Computed values

According to rev-vdW-DF2, a neutral vacant Te site (next to 3 W) in hexagonal ordered W0.5Mo0.5Te2 in P-6m2, No. 187 (24-atom host supercell) has a mean outward NN displacement Δr around the defect of -0.191 Å and a displacement d_max of the most displaced host atom of 0.237 Å. At the LAK level, orthorhombic Pb4SSe2Te in Pmmm, No. 47 shows a direction-averaged hole mass mh (harmonic mean) of 0.157 m0. According to DFT (r2SCAN), a (010) film of HfO2 (about 8 Å thick) has an ionisation energy of 3.82 eV. According to DFT (r2SCAN), Ag on a lattice site in hexagonal Os (osmium) in P63/mmc, No. 194 (doped with 6.25% silver and biaxially strained by +1.5% in the (0001) plane) has a N(E) within ~0.4 eV of EF of 0.706 states/eV per atom. In experiments on CdSe (hexagonal, P63mc), the electron affinity is 4.95 eV. According to HSE06@PBE, the (11-20) facet of wurtzite cadmium(II) selenide (film thickness 10.8 Å) has an electron affinity χ of 4.12 eV. According to PBE+D3(BJ), a 2D sheet of trigonal HfSeTe in P3m1, No. 156 (number of layers: 4) has a cleavage energy of 0.48 J/m^2. When Zn (P63/mmc) is measured, a = 2.67, c = 4.966 Å (hcp) and the density is 7.12 g/cm³ (hcp, 293 K). According to DFT (PBEsol), hcp zinc metal has an a of 2.586 Å, a c of 4.910 Å, a ρ_calc of 7.636 g/cm3, a mean NN distance of 2.586 Å and a minimum atomic pair distance r_min of 2.586 Å. According to RPBE, P incorporated on the Si sublattice (site 3 of 5) in monoclinic PbSi5C6 in Cm, No. 8 (site fraction 1/10) (remark: doubtful: it includes the strain energy of another functional's geometry) has a substitutional energy of 2.06 eV. According to DFT (PBE), monoclinic Ga4ScAlN6 in Cm, No. 8 has an effective mass of electrons of 0.21 m0. At the DFT (r2SCAN) level, Te substituting for As (site 2 of 2) in Al4PAs3 in Pmm2 (1 in 12) shows an a of 3.998 Å, a b of 8.003 Å, a c of 5.628 Å, an average of the 4 shortest interatomic distances from the doping site of 2.708 Å and a relative change in volume per atom of 1.216 %. At the DFT (PBE) level, O incorporated on the N sublattice (site 5 of 6) in trigonal GaAl2N3 in P3m1, No. 156 (site fraction 1/24) (remark: doubtful) shows a substitutional energy of -0.33 eV. When bulk Y2O3 (cubic, Ia-3) is measured, the band gap is 5.6 eV. According to WC, the (11-20) facet of A-type yttrium sesquioxide (film thickness 7.3 Å) has a theoretical VBM–CBM gap of 2.90 eV. According to vdW-DF-C09, the (10-10) facet of stumpflite (PtSb) (film thickness 3.7 Å) has an E_vac − EF of 5.16 eV. At the DFT (PBE) level, the (010) facet of orthorhombic NaBiS2 (sodium bismuth disulfide) in Fdd2, No. 43 (film thickness 11.6 Å) (remark: doubtful: it includes the strain energy of another functional's geometry) shows a surface energy σ of 0.24 J/m^2. At the DFT (r2SCAN) level, Ga incorporated on the Sn sublattice in LiNbO3-type manganese metastannate (site fraction 1/8) shows a net spin magnetization integrated over the cell of 0.584 μB and a largest atomic spin magnetic moment of 4.025 μB. According to SevenNet-l3i5 (machine-learned potential), the (0001) surface of InCu3O2 in R-3m (6.5 Å film) has a surface energy σ of 0.16 J/m^2. At the PET-MAD-S 1.6 (machine-learned potential) level, monoclinic ordered In0.4Ga0.6N in C2, No. 5 shows a transverse sound velocity vt of the polycrystalline aggregate of 3.559 km/s and a Debye temperature ΘD from the average sound velocity of 503.6 K. According to DFT (PBEsol), a neutral Al vacancy in Sc2GaAlO6 in R3 (40-atom cell) has a net spin magnetization integrated over the cell of 2.998 μB and a largest atomic spin magnetic moment of 0.397 μB. Measurements on GaAs (F-43m) find a bulk modulus of 75.3 GPa (298 K, adiabatic). According to DFT (LDA), zinc-blende gallium monoarsenide in F-43m, No. 216 has a B0 of 75 GPa. At the DFT (PBE) level, the (010) facet of orthorhombic W2MoGeSi5 in Fmm2, No. 42 (film thickness 6.8 Å) shows a N(E) within ~0.2 eV of EF of 0.720 states/eV per atom. At the HSE06@PBE level, a sheet of BiSbTe3 shows a theoretical maximum bandgap in the neighbourhood of the Fermi energy of 1.165 eV and a theoretical ε(lowest unoccupied) − ε(highest occupied) of 1.165 eV. At the DFT (PBEsol) level, S incorporated on the P sublattice (site 2 of 2) in monoclinic Zn2Sn2P3As in C2, No. 5 (8.33% S doping, -1% biaxial strain in the (010) plane ({100} in the parent tetragonal cell)) shows an a of 12.60 Å, a b of 5.769 Å, a c of 5.624 Å, an average of the 4 shortest interatomic distances from the doping site of 2.508 Å and a relative change in volume per atom of 0.665 %. At the DFT (PBE) level, the (110) facet of monoclinic NiCu in C2/m, No. 12 (film thickness 4.8 Å) (remark: doubtful) shows a N(E) within ~0.2 eV of EF of 1.323 states/eV per atom. In the lab, TiSi2 (Fddd) shows a work function of 3.95 eV. At the DFT (PBE) level, the (001) surface of C54 TiSi2 in Fddd (8.6 Å film) shows an E_vac − EF of 3.68 eV.